| Compound | Space group | System | Functional | Remark | Result |
|---|---|---|---|---|---|
| platinic sulfate | C2/m | at a temperature of 300 K | r2SCAN+rVV10 | - | 50% thermal conductivity accumulation frequency 70 1/cm; 90% thermal conductivity accumulation frequency 248 1/cm |
| Sr2NbN3 | C2/c | interstitial Nb, in the growth that favours it most | r2SCAN with HSE06 band edges | - | formation energy at the VBM for charge state -1 6.40 eV |
| FeI2 | C2/m | - | r2SCAN+U+rVV10 shifted to the HSE06 gap | - | refractive index at 16° from [001] at a wavelength of 589 nm 2.27; b-axis refractive index at 589 nm 2.35; refractive index for 589 nm light polarised at an angle of 17° to the a-axis 2.45 |
| Cd(101̄0)–monolayer PbI₂ interface | - | - | r2SCAN+rVV10 with HSE06 band edges | this method failed a lab check: a barrier's change between two contacts, against spectra | Schottky barrier to the conduction band -0.303 eV |
| RbZn₂(HPO₄)(PO₄) | P1̄ | H self-interstitial (Hᵢ) | r2SCAN with HSE06 band edges | - | (+/−) level relative to the valence band maximum 3.58 eV; (+/−) level's depth below the conduction band minimum 2.38 eV |
| Na3InCr2Se6 | C2/m | - | r2SCAN with spin–orbit coupling | - | m_orb(Cr) for M ∥ [1 0 −0.04] -0.002 μ_B; orbital magnetic moment of chromium with spins along the b axis -0.002 μ_B |
| Mn₃PtTe₈ | R3̄m | - | r2SCAN+rVV10 | - | η_Q(Mn) 0.15; electric field gradient V_zz at Pt 1.13 ×10²¹ V/m²; η_Q(Pt) 0.00 |
| La₁₂MgCo₆ | Im3̄ | - | r2SCAN with spin–orbit coupling | - | magneto-crystalline anisotropy energy density K_MCA 0.20 MJ/m³; MAE 0.11 meV per magnetic atom |